Simulation summary

Task: estimate the a collision-limit estimate on PBE0-D3(BJ) result for the gas-phase reaction Mo(iPr-amd)3 → Mo(iPr-amd)2 + iPr-amd (iPr-amd: N,N'-diisopropylacetamidinato) (remark: not checked against measurements).
Answer: log₁₀ of the upper-bound high-pressure-limit rate coefficient in s⁻¹ at 200 °C -17.0, log₁₀ of the upper-bound high-pressure-limit rate coefficient in s⁻¹ at 300 °C -10.1 and log₁₀ of the upper-bound high-pressure-limit rate coefficient in s⁻¹ at 400 °C -5.3